Q: What does LDA give for tetragonal CdPbO2 (P4mm, no. 99)?
A: The calculated smallest direct gap is 1.530 eV.

Task: estimate the PBE result for AlGa3NAs3 (Cm) (remark: doubtful: the gap is so narrow that the bands may be inverted).
Answer: hole mass (harmonic mean over directions) 0.113 m_e

Q: What does PBE give for cubic Sn3SiGe4 (P-43m, no. 215)?
A: The density is 5.044 g/cm³, the mean distance to the nearest neighbour is 2.555 Å, the lattice constant a is 6.056 Å, the mean distance from Si to its 4 nearest neighbours is 2.485 Å and the mean distance from Sn to its 4 nearest neighbours is 2.671 Å.

Task: estimate the PBE0 result for tavorite-type FeSO4F (C2/c, no. 15) (remark: not the ground state).
Answer: calculated band gap 4.17 eV